DFT results

formula  symmetry  system  theory  remark  result  experiment
SC16 gallium arsenide  #205  +1% uniaxial strain along [001]  Tersoff (force field)  -  lowest optical phonon at the zone centre (negative if imaginary) 73.47 cm⁻¹  -
W₃Ge  #123  -  PET-OMAD-S (machine-learned potential)  -  energy of formation 0.35 eV/atom  -
ZrHf₄S₅Se₅  #156  -  DFT (LDA)  doubtful: the gap is so narrow that the bands may be inverted  hole mass (harmonic mean over directions) 0.242 m_e  -
HfTiZr₄N₆  #156  -  DFT-PBEsol  -  phonon-limited resistivity at 300 K 16.4 μΩ cm  -
TiPtSi  F-43m  -  DFT-PBEsol  without LO-TO splitting  top optical phonon 295 cm-1  -
wurtz-stannite CdCu₂SiS₄  -  +1.5% uniaxial strain along [010]  DFT-r2SCAN  -  longest distance from Cu to its first shell of neighbours 2.328 Å; mean transverse strain -0.444 %  -
Ba3SrTa2O9  P-3m1  -1.2% biaxial strain in the (10-10) plane  DFT-HSE06  -  lowest optical phonon at the zone centre (negative if imaginary) -101.0 cm⁻¹  -
anatase (titanium dioxide)  -  +4.5% shear strain between [001] and [100]  DFT-r2SCAN  doubtful: the differences between the cells may be largely numerical noise or rounding  static permittivity 46.7  unstrained TiO2 (anatase, I41/amd): static permittivity = 31
bismuth niobate  #15  -1% biaxial strain in the (001) plane  DFT-PBEsol  -  energy relative to the unstrained cell 1.582 meV/atom; mean in-plane stress, positive in tension -2.013 GPa  -
GaB2As2Sb  P3m1  -  r2SCAN+rVV10  -  energy of formation 0.05 eV/atom  -
VSTe  #156  -  N12  -  density of states within about 0.2 eV of the Fermi level 0.977 states/eV per atom; spin polarisation near the Fermi level 32.97 %; largest spin moment on one atom 0.968 μB  -
Ga₃NiZrHf  #160  -  HSE12s  -  density of states within about 0.4 eV of the Fermi level 0.599 states/eV per atom  -